Computed values

With DFT (r2SCAN), we obtain for La3Au7Ge4 in C2/m a volumetric mass density of 11.79 g/cc, an energy above the convex hull of competing phases of 30 meV per atom, a cohesive energy of 4.32 eV per atom and a DOS at E$_F$ of 0.35 per eV per atom.
Calculations on P (elemental phosphorus) in C2/m, #12 with r2SCAN+rVV10 yield a volumetric mass density of 1.99 g/cc, an energy above the convex hull of competing phases of 171 meV per atom and a cohesive energy of 3.38 eV per atom. Experimentally, P (white, I-43m) has a density of 1.81 g/cm³ and a cohesive energy of 75.6 kcal/mol.
Calculations on Ag2HgGeSeS3 in Cm with r2SCAN+rVV10 yield a volumetric mass density of 5.90 g/cc, an energy above the convex hull of competing phases of 22 meV per atom and a cohesive energy of 3.15 eV per atom.
Calculations on AgCd$_2$AlTe$_4$ in I$\bar{4}$2m, #121 with DFT (r2SCAN) yield a volumetric mass density of 5.49 g/cc, an energy above the convex hull of competing phases of 1 meV per atom and a cohesive energy of 2.71 eV per atom.